Computed values

monoclinic NaMg2AlSe3S (space group Cm) | hybrid DFT (HSE06) | CBM effective mass 0.23 m_e
RbSc5Te2Se6 (space group Cm) | DFT (PBEsol) | CBM effective mass 0.74 m_e
cubic Li4HfTi3Rh4Pb4 (space group P-43m) | EV93 | CBM effective mass 1.16 m_e
monoclinic InGa2AlSe6 (space group C2/c) | DFT (PBEsol) | CBM effective mass 0.09 m_e